First-principles data

- orthorhombic Rb2HgBi (space group #63): r2SCAN cell volume per atom 42.2 Å³/atom
- CaGeN (space group P4/nmm), +1% uniaxial strain along [001]: HISS cell volume per atom 15.7 Å³/atom
- tetragonal BaMgZrSe4 (space group #125), +0.8% isotropic strain within the (001) plane: r2SCAN cell volume per atom 33.0 Å³/atom
- L12 Ni3Co: r2SCAN cell volume per atom 10.6 Å³/atom
- tetragonal Ru2NiAl3 (space group #123): mBEEF cell volume per atom 12.7 Å³/atom
- Y2CrN (space group R-3m), +1.5% biaxial strain in the (0001) plane: HSE06 cell volume per atom 21.3 Å³/atom
- orthorhombic iridium diboride (space group #59): AM05 cell volume per atom 9.4 Å³/atom
- rhombohedral Sn3Ge4S3Se4 (space group #160): BLYP (remark: doubtful: it relaxed to a cell whose proportions differ from the given one's by over 8%) cell volume per atom 27.7 Å³/atom